Simulation summary

Task: estimate the mBJ result for Sn2SSe3 (P3m1, trigonal) ((0001)-plane biaxial strain: -1.5%).
Answer: mean electron mass 0.37 m_e

Task: estimate the vdW-DF-C09 result for Hf2ZrSnO8 (P1) (+2.4% uniaxial strain along [001], other dimensions held) (remark: doubtful).
Answer: mean electron mass 1.39 m_e

Task: estimate the LDA result for cubic perovskite BaTiO3 ((111)-plane biaxial strain: +1%).
Answer: mean electron mass 0.57 m_e
Experimentally, unstrained BaTiO3 (P4mm) has an electron mass of 6.5 m_e.

Task: estimate the GFN1-xTB (tight binding) result for willemite-II Si3N4 (I-43d, cubic) (uniaxial strain ∥ [111]: +2.4%).
Answer: mean electron mass 0.78 m_e
In the lab, Si3N4 (amorphous) shows an electron mass of 0.5 m_e (film, approximate value).